1. AlZn2PdY4 (R-3m, #166), (10-10) facet, 4.3 Å thick film: HSEsol (remark: doubtful: it includes the strain energy of another functional's geometry) surface energy γ 1.33 J/m²
2. MoTa2HfC4 (C2/m, #12), (010) facet, 7.9 Å thick film: hybrid DFT (HSE06) (remark: doubtful: it includes the strain energy of another functional's geometry) surface energy γ 3.43 J/m²
3. CaMgYZn (F-43m), (110) surface, 10.4 Å film: DFT (PBEsol) surface energy γ 0.86 J/m²
4. CuRh5Fe4 (P4/mmm, #123), (101) facet, 8.8 Å thick film: hybrid DFT (HSE06) (remark: doubtful: it includes the strain energy of another functional's geometry) surface energy γ 2.39 J/m²
5. Cu2Au4Ba3 (C2/m, #12), (010) facet, 4.6 Å thick film: DFT (r2SCAN) surface energy γ 0.78 J/m²
6. Heusler Fe2MnGe, (110) facet, 4.0 Å thick film: DFT (PBEsol) surface energy γ 2.31 J/m²
7. AuKSe (Cmcm, #63), (010) facet, 12.2 Å thick film: optPBE-vdW (remark: doubtful: it includes the strain energy of another functional's geometry) surface energy γ 0.31 J/m²
8. MnMg2Se3 (Imm2, #44), (100) facet, 6.3 Å thick film: optPBE-vdW (remark: not the ground state; doubtful: it includes the strain energy of another functional's geometry) surface energy γ 0.59 J/m²
9. Sc2YN3 (Cmcm, #63), (100) facet, 5.7 Å thick film: PET-MAD-S 1.6 (machine-learned potential) surface energy γ 1.67 J/m²
10. Al2IrRu3Ta2 (P4mm, #99), (110) facet, 4.3 Å thick film: HISS (remark: doubtful: it includes the strain energy of another functional's geometry) surface energy γ 2.60 J/m²
11. SrReO3 (C2/m), (001) surface, 12.5 Å film: DFT (r2SCAN) surface energy γ 1.19 J/m²
12. GaInAg2Sr (Imm2, #44), (010) facet, 8.9 Å thick film: r2SCAN+SOC (remark: doubtful: it includes the strain energy of another functional's geometry) surface energy γ 0.80 J/m²
13. LaCoC2 (Cc), (010) surface, 13.5 Å film: DFT (PBEsol) surface energy γ 1.41 J/m²
14. Hf2Sb (I4/mmm, #139), (001) facet, 18.9 Å thick film: DFT (r2SCAN) surface energy γ 2.51 J/m²
15. Pb2MgSe3 (P-3m1, #164), (10-10) facet, 10.8 Å thick film: optB86b-vdW (remark: doubtful: it includes the strain energy of another functional's geometry) surface energy γ 0.65 J/m²
16. RhLaMgGe2 (I-4m2, #119), (100) facet, 12.5 Å thick film: HSEsol (remark: doubtful: it includes the strain energy of another functional's geometry) surface energy γ 1.48 J/m²
17. ScPd2Sn (P63/mmc), (10-10) surface, 11.6 Å film: r2SCAN+SOC (remark: doubtful: it includes the strain energy of another functional's geometry) surface energy γ 1.58 J/m²
18. Nb2LaKO6 (I-42m, #121), (100) facet, 5.6 Å thick film: DFT (r2SCAN) surface energy γ 1.27 J/m²
19. AuPd2Ba (R-3m, #166), (11-20) facet, 9.2 Å thick film: hybrid DFT (HSE06) (remark: doubtful: it includes the strain energy of another functional's geometry) surface energy γ 0.79 J/m²
20. Mo2WVSi8 (Cmm2, #35), (010) facet, 11.7 Å thick film: DFT (r2SCAN) surface energy γ 2.47 J/m²
21. ScBaAs (P4/nmm, #129), (101) facet, 11.9 Å thick film: DFT (PBEsol) surface energy γ 0.89 J/m²
22. YTaN2O (Pnma), (110) surface, 9.2 Å film: DFT (PBEsol) surface energy γ 1.96 J/m²
23. AuNb5 (Cmmm, #65), (100) facet, 9.2 Å thick film: DFT (LDA) (remark: doubtful: it includes the strain energy of another functional's geometry) surface energy γ 2.42 J/m²
24. PdFe4Hf5 (P4/mmm, #123), (101) facet, 9.1 Å thick film: HSE12s (remark: doubtful: it includes the strain energy of another functional's geometry) surface energy γ 1.26 J/m²